First-principles data

Crystal & Space group & Case & Functional & Result \\
\hline
Ag$_{2}$CdSiTe$_{4}$ & I$\bar{4}$2m, no. 121 & antisite Te on the Si sublattice & r2SCAN+rVV10 with HSE06 band edges & zero phonon line (electron capture at charge +1) 0.96 eV; relaxation energy (electron capture at charge +1) 0.11 eV; emission peak if radiative (electron capture at charge +1) 0.85 eV; emission width at 300 K (electron capture at charge +1) 0.18 eV \\
CaMg$_{5}$Se$_{6}$ (11$\bar{1}$) & C2/m, no. 12 & terminated by Se over 2 Mg, from the bulk band edges & DFT-r2SCAN & electron affinity 3.2 eV \\